| compound | symmetry | system | functional | remark | result |
|---|---|---|---|---|---|
| VSi₂ | P6₂22, #180 | freestanding (0001) thin film (t = 1.9 nm), number of atomic layers N = 9 | r²SCAN | magnetic here, unlike the bulk, perhaps spuriously | largest atomic moment, m_max 1.40 μ_B; minimum local magnetic moment (negative if antiparallel to the largest) -0.02 μ_B; Σμ_i over all atoms in the 27-atom cell 4.10 μ_B |
| TaN | P6̄m2, #187 | decohesion at a (101̄0) layer of chromium atoms substituting for tantalum, WC-type lattice, Cr density 2.95 nm⁻² or 1 in 4 primitive plane cells, charge-neutral cell, cut between atomic layers 1.70 Å apart, exposing N on one side and Ta on the other | r²SCAN | r2SCAN probably overstates the clean faces' magnetism | largest magnetic moment on any atom after rigid separation by 0.25 Å 2.10 μ_B; largest magnetic moment on any atom after rigid separation by 0.45 Å 2.17 μ_B; largest magnetic moment on any atom after rigid separation by 0.52 Å 2.18 μ_B; largest magnetic moment on any atom after rigid separation by 0.65 Å 2.21 μ_B; largest magnetic moment on any atom after rigid separation by 0.9 Å 2.27 μ_B; largest magnetic moment on any atom after rigid separation by 1.4 Å 2.72 μ_B |
| Nb₃Al | Pm3̄n, #223 | freestanding (110) thin film (t = 1.01 nm), slab of 11 atomic layers cleaved to leave Nb 0.92 Å above the underlying Al plane on each face | r²SCAN | magnetic here, unlike the bulk, perhaps spuriously; functionals differ widely on its moments; another spin state competes | largest atomic moment, m_max 0.14 μ_B; minimum local magnetic moment (negative if antiparallel to the largest) 0.00 μ_B; Σμ_i over all atoms in the 22-atom cell 1.40 μ_B |
| Rh | Fm3̄m, #225 | brittle cleavage on a (111) plane containing an interstitial fluorine layer, 4.0 F atoms/nm² (1 per 4 primitive surface cells), charge-neutral supercell, cleaved between atomic layers 2.19 Å apart | r²SCAN | r2SCAN probably overstates the clean faces' magnetism | largest magnetic moment on any atom after rigid separation by 0.65 Å 0.49 μ_B; largest magnetic moment on any atom after rigid separation by 0.9 Å 0.60 μ_B; largest magnetic moment on any atom after rigid separation by 1.4 Å 0.66 μ_B; largest magnetic moment on any atom after rigid separation by 2.2 Å 0.68 μ_B; largest site magnetic moment with the two halves moved rigidly far apart 0.68 μ_B |